## α-quartz silica, silicon-site phosphorus, ground-state structure at each charge state q
DD-r²SCAN results
remark: not checked against measurements
(+/-) transition level above the valence band: 7.86 eV
dε(+1/-1)/dP, referenced to the VBM: 62 meV/GPa
rate of change with pressure of EC − ET for the (+1/-1) level: 67 meV/GPa